Calculated properties

## Mn3Si4V9 [Pm-3m]
MACE-MPA-0 (machine-learned potential) results
remark: doubtful: the cell and its end members may not have kept one structure
excess enthalpy over a mechanical mixture of Fm-3m Mn3Si and Fm-3m V3Si: 32.78 meV/atom

## Ca2Pd [P31m]
HSE06 results
density of electronic states g(E) within roughly 0.4 eV on either side of the Fermi level: 0.428 states/eV per atom